Simulation summary

| formula | symmetry | theory | remark | enthalpy of mixing ΔH_mix from the Aem2 end members BaPtGaSnGe and BaPtGaPbGe [meV/atom] |
|---|---|---|---|---|
| Ba₂Pt₂Ga₂SnPbGe₂ | C2 | TM | doubtful: it includes the strain energy of another functional's geometry | 1.984 |